Simulation summary

At the transition-state theory on HSE06-D3(BJ)//r2SCAN+rVV10 level, (cyclopentadienyl)tris(dimethylamido)hafnium adsorbed on a full inhibitor layer of bis(dimethylamino)dimethylsilane (bound by SiMe2(NMe2)2 + H* → SiC4H12N* + C2H7N; 1.7 per nm²) on amorphous HfO2 with 6.7 OH per nm² (1.19 nm² cell, gas at 10 Pa) (remark: not checked against measurements; one patch of a glass that a learned potential made; with estimated vibrations) shows a lg θeq for molecular adsorption at 250 °C, with no reactions considered of -7.5.

At the r2SCAN+rVV10 level, SiH2Cl2 on θ-TaN(0001) with a full NH layer in place of the next N layer (molecularly adsorbed at 1.12 per nm²) (remark: not checked against measurements; an idealized termination) shows an adsorption energy, defined as E(adsorbate/surface) − E(surface) − E(free adsorbate) of -0.36 eV.

At the ωB97X-D3(BJ) level, the reactant complex of the gas-phase reaction Hf(N(CH3)2)3Cp + SiH3OH → Hf(N(CH3)2)2(OSiH3)Cp + HN(CH3)2 (singlet; second reactant: a molecular model of a lone silanol, in its smallest model; surface modeled: silica) shows a H–N distance (bond formed in the reaction) of 3.08 Å and a Mayer bond order of the new H–N bond made by the reaction of 0.00.

At the LAK on r2SCAN geometries level, an O atom (bonded to 3 In and 1 Ga; 2.46 Å from the defect) at an O vacancy (charge 0; the missing O was bonded to 1 In, 2 Ga and 1 Zn; nearest metals Ga at 1.6 Å, In at 1.7 Å, Ga at 2.5 Å, Zn at 2.6 Å and In at 3.8 Å) in amorphous In-Ga-Zn oxide (In:Ga:Zn = 1:2:1) (remark: such values missed their lab check; a learned potential made the glass) shows a ¹⁷O QCC (C_Q) of 1.75 MHz.

According to rev-vdW-DF2, an ordered monolayer of the thiol C11H24OS (R-SH → RS* + H*, R = 11-hydroxyundecyl, H* on a surface anion) on bare α-Al2O3(0001) (2.56 molecules per nm², 1 per cell) (remark: this kind of calculation missed its lab check) has a coating thickness t (highest atom of the surface before coating to highest atom of the monolayer, H ignored) of 8.2 Å.

At the rev-vdW-DF2 with HSE06 band edges level, substitutional Cr on the La site in hexagonal La2O3 (each chemical potential set to the energy per atom of the pure element) (remark: not checked against measurements) shows a formation energy with the Fermi level at midgap of 4.74 eV and a defect charge state q (EF at midgap) of 1 e.

According to RPBE on r2SCAN geometries, Al on Ti's site in TiSi2 in Fddd (rich limits set by the pure elements or spontaneous vacancies, ignoring other compounds) (remark: not checked against measurements) has a defect formation energy of dissolved Al, Ti-rich chemical potentials, bulk Al reference of 2.93 eV and a defect formation energy of dissolved Al, Si-rich chemical potentials, bulk Al reference of 1.38 eV.

At the LAK on r2SCAN geometries level, an O atom (neighbours Ga at 1.86 Å (which has 4 O), In at 2.13 Å (5 O), In at 2.24 Å (5 O), In at 2.25 Å (5 O); 2.49 Å from the defect) at an O vacancy holding two H (charge 0; as two H on metals; the missing O was bonded to 2 In and 1 Ga; nearest metals Ga at 1.7 Å, In at 2.0 Å, In at 2.4 Å, Ga at 3.3 Å and Zn at 3.8 Å) in low-density a-InGaZnO4 model with ρ = 4.75 g·cm⁻³ (remark: such values missed their lab check; a learned potential made the glass) shows a ¹⁷O QCC (C_Q) of 2.18 MHz and a quadrupolar asymmetry of 0.59.

According to r2SCAN+rVV10, the reaction Si-CH3 + H2 → Si-H + CH4 of one molecule with one Si-CH3 bond in amorphous carbon-doped silicon oxide (SiCOH) with a methyl/Si molar ratio of one third (represented by Si30C10O55H30) (attack on Si bonded to 3 O and 1 C, cleaving one 1.83 Å bond to C that carries 3 H and 1 Si, at 110°, 111° and 112° to that bond, site chosen for low product energy) (remark: not checked against measurements; the glass is a bond-switching model) has an initial-state energy (molecule next to the bond) referenced to the free gas and the bare glass of 0.22 eV.

At the HSE06 hybrid DFT level, a defect pair of a substitutional Pt atom and an interstitial Na atom in Si (net spin moment: 0 μB for charge +1, 1 μB for charge 0) (remark: the spin is unsure; such values missed their lab check) shows a free-to-bound emission linewidth at 0 K (electron capture in charge state +1) of 0.12 eV.

At the transition-state theory with Eckart tunneling on PBE0-D3(BJ)//ωB97X-D3(BJ) level, the gas-phase addition WOF4 + SiH4 → WH(SiH3O)F4 (remark: not checked against measurements; may be far slower at low pressure) shows a log10 of the high-pressure-limit rate constant (cm³ molecule⁻¹ s⁻¹) at 100 °C of -27.5, a log10 of the high-pressure-limit rate constant (cm³ molecule⁻¹ s⁻¹) at 200 °C of -24.4, a log10 of the high-pressure-limit rate constant (cm³ molecule⁻¹ s⁻¹) at 300 °C of -22.4 and a log10 of the high-pressure-limit rate constant (cm³ molecule⁻¹ s⁻¹) at 400 °C of -20.9.

According to ωB97M-V//ωB97X-D3(BJ), the electron-induced heterolytic cleavage CClI3 → CClI2⁺ + I⁻ in the gas phase (remark: not checked against measurements) has a thermochemical threshold at 0 K of 6.26 eV.

According to r2SCAN + Boltzmann transport with a constant mean free path, BaGe3Pt in No. 107 (r2SCAN-optimized geometry) (remark: this method missed its lab check; a component's sign depends on the scattering that is assumed; the bands' parts of the mean Hall coefficient nearly cancel, so unequal scattering could change even its sign) has a low-field Hall coefficient R0 for H ∥ a at T = 295 K of -0.060 ×10⁻¹⁰ m³/C, a low-field ordinary Hall coeff. (295 K, B ∥ c, n-type negative) of 4.04 ×10⁻¹⁰ m³/C and a direction-averaged ordinary low-field Hall coefficient RH at 295 K (negative for electrons) of 1.30 ×10⁻¹⁰ m³/C.

According to r2SCAN meta-GGA, a Zn atom (bonded to 4 O; 3.08 Å from the defect) at an O vacancy (charge +2; the missing O was bonded to 2 Ga and 1 Zn; nearest metals Ga at 1.9 Å, Ga at 2.0 Å, Zn at 2.2 Å, Zn at 3.1 Å and Ga at 3.2 Å) in non-crystalline Ga-Zn oxide of metal composition Ga:Zn = 1:1 (remark: not checked against measurements; a learned potential made the glass; without the cell's charged background, about 0.2 eV higher per unit of positive charge; with the core hole its sign may differ) has a Zn 1s XPS binding energy shift (initial-state approximation) referenced to the mean of all Zn sites in the defect-free film of 0.08 eV and a change in the atom's initial-state Zn 1s binding energy on introducing the defect of 0.43 eV.

According to r2SCAN+rVV10, the etch step *Zr + *OH + HF(g) + H2O(g) → *Zr-F + H2O(g) + H2O(g) (HF turning OH into H2O, with H2O as the proton's relay) on hydroxylated monoclinic ZrO2(-111), with 4.5 bridging OH per nm² (1.33 nm² surface cell) has a ΔZPE for co-adsorbing both reactant molecules prior to reaction of 0.15 eV and a ZPE correction to the reaction energy (separated reactants → separated products) of -0.01 eV.

At the HSE06 hybrid DFT level, an interstitial F atom in hafnon (HfO4Si) (in the most stable geometry along its diffusion pathway) (remark: a rival form or path lies close; not checked against measurements) shows a lowest of the three principal elastic dipole components, charge +1, Fermi level pinned to the VBM (positive = lattice dilation) of 3.9 eV, an intermediate principal value of the force dipole tensor (elastic dipole, positive for dilation of the crystal) in the +1 charge state, EF at the valence band top of 17.9 eV and a highest principal component of the elastic dipole tensor, P_max (charge state +1, Fermi level at the valence band maximum, positive for expansion of the host) of 21.0 eV.

At the r2SCAN + dilute-defect thermodynamics level, Mo on Si's site in Mo5Si3 in I4/mcm (the 8h Si site) (remark: not checked against measurements) shows a low-temperature effective formation energy at exact stoichiometry of 1.14 eV.

At the DFT-LDA level, TiO2 in its rutile form (coherent (001) epitaxy on RuO2, no misfit relaxation, film symmetry P42/mnm) (remark: not checked against measurements) shows an elastic strain energy relative to the stress-free state of 55.6 meV per formula unit, an average in-plane normal stress (positive in tension) of -11.5 GPa and an applied biaxial strain (positive for tension) of -2.67 %.

At the r2SCAN meta-GGA level, an O atom (neighbours Zn at 1.95 Å (which has 3 O), Zn at 1.95 Å (4 O), Zn at 1.96 Å (4 O), Zn at 2.18 Å (5 O); 3.51 Å from the defect) at an O vacancy (charge +1; the missing O was bonded to 4 Zn; nearest metals Zn at 2.0 Å, Zn at 2.1 Å, Zn at 2.2 Å, Zn at 3.2 Å and Zn at 3.3 Å) in a-In–Ga–Zn–O with cation ratio In:Ga:Zn = 1:1:4 (remark: not checked against measurements; a learned potential made the glass; this form is never the stable one in HSE06) shows an isotropic hyperfine interaction constant of the ¹⁷O nucleus of -37.6 MHz, a ¹⁷O hyperfine coupling Axx (smallest-magnitude principal value) of -29.3 MHz, an oxygen-17 principal hyperfine parameter A of intermediate magnitude of -29.4 MHz and a ¹⁷O hyperfine tensor eigenvalue of greatest magnitude of -54.0 MHz.

At the DD-r2SCAN + one-dimensional multiphonon theory with HSE06 coupling level, an interstitial W atom in GaN (total spin moment of 0 μB in the +4 charge state and 1 μB in the +3 charge state, with a metastable structure in the +3 charge state) (remark: the carrier changes its orbital on the way; the repulsion is overstated; such values missed their lab check badly, and real capture can be far faster) shows a hole capture cross-section σp at 300 K via direct multiphonon emission, defect charge q = +3 before capture of 1.6e-23 cm².

At the r2SCAN+rVV10//rev-vdW-DF2 level, the reaction of adsorbed Rh(CH2CHCH2)2 with adsorbed H to form adsorbed Rh(CH2CHCH2) and CH3CHCH2 on silicon-terminated RhSi(011) (MnP-type structure with b < a < c) (remark: the same calculation in rev-vdW-DF2 missed its lab check; the saddle is only one stage's, and another may be higher; DFT didn't follow the whole path) shows an activation energy relative to the separately adsorbed reactants of 1.05 eV.

At the TASK level, an O vacancy near the interface of orthorhombic Hf0.5Zr0.5O2(100) on amorphous SiO2 (1.8 Å into the orthorhombic Hf0.5Zr0.5O2 from interface 1, at a site bonded to 2 Hf + 1 Zr) (remark: one site in one model; shallow levels aren't counted; the defect moves or rebonds away from this site) shows a most stable charge state for EF at the valence band maximum of orthorhombic Hf0.5Zr0.5O2 of 2 e and a lowest-energy charge state with the Fermi level at the conduction-band minimum of orthorhombic Hf0.5Zr0.5O2 of -2 e.

According to ωB97M-V/SMD//B3LYP-D4, the cleavage of the Si-O bond in SiH2(SiH3)-OH (Si cluster model) by aqueous H3PO4 (extra explicit waters: 3, etchant: 1 M, mechanism: associative) (remark: this method missed its lab check; no saddle was found, so a constrained structure stands in for it) has a Gibbs energy at 25 °C of the second transition state, where the silicon–oxygen bond breaks, referenced to infinitely separated reactants of 31.7 kJ mol⁻¹.

According to ωB97M-V/C-PCM//B3LYP-D4, the aqueous cleavage of the Si-O bond of Si(OH)2(O⁻)-OSiH3 (a cluster model of SiO2 in an alkali) by F⁻ (extra explicit waters: 3, etchant: 1 M, mechanism: associative) (remark: this method missed its lab check; continuum solvation is poor at so high a charge) has a ΔG(separated reactants → reactant complex) at 25 °C of 1.5 kJ mol⁻¹, a Gibbs free energy of the first transition state (Si-F bond formation) relative to the separated reactants at 25 °C of 49.5 kJ mol⁻¹, a Gibbs free energy of the intermediate (adduct) relative to the separated reactants at 25 °C of 41.2 kJ mol⁻¹, a Gibbs energy at 25 °C of the second transition state, where the silicon–oxygen bond breaks, referenced to infinitely separated reactants of 48.8 kJ mol⁻¹ and a ΔGPC relative to isolated reactants (T = 25 °C) of 10.9 kJ mol⁻¹.